Simulation summary

Within PBE, the (001) surface of PbSeO3 [P21/m] (12.8 Å film) is found to have a computed VBM–CBM gap of 3.31 eV. Experimentally, bulk PbSeO3 (P21/m) has a band gap of 3.17 eV.
The neutral V_S defect (next to 2 Pt and 1 S) in PdPtSe₂S₂ [P-1] (24-atom cell, from the pure elements) was studied in rev-vdW-DF2, where its ΔE_f equals 2.99 eV.